Simulation summary

According to r2SCAN with HSE06 band edges, the point defect Ni_Al in cubic AlAs (remark: this method missed its lab check) has a highest stable charge of 0.00 e.

According to DD-RSH-CAM, the point defect Au_i in MgO (Fm-3m, #225) (remark: a further charge may be stable; a lower state may be missing; this method missed its lab check) has a highest stable charge of 3 e.

According to r2SCAN+rVV10 with HSE06 band edges, the point defect Na_Ga in GaSb-I (remark: a further charge may be stable) has a highest stable charge of 0.00 e and a lowest stable charge of -2 e.

At the HSE06 level, the point defect Al_Ga in corundum-type Ga2O3 (remark: the carriers may be the host's own; a charge may not be stable) shows a highest stable charge of 2 e.

At the r2SCAN with HSE06 band edges level, the point defect Mg_Al in Al7BN8 (Cm, #8) (ordered alloy, Wyckoff position 4b, coordinated by 4 N at an average distance of 1.90 Å) (remark: a further charge may be stable; this method missed its lab check) shows a highest stable charge of 2 e.

According to HSE06, the point defect Mo_Ge in α-quartz GeO2 (remark: a further charge may be stable) has a highest stable charge of 2 e and a lowest stable charge of 0.00 e.

According to DD-RSH-CAM, the point defect S_O in Dy2O3 (Ia-3, #206) (remark: a further charge may be stable) has a highest stable charge of 6 e.

According to DD-RSH-CAM, the point defect Ti_Ge in cristobalite-like GeSe2 (I-42d, #122) (remark: a further charge may be stable; this method missed its lab check) has a highest stable charge of 0.00 e.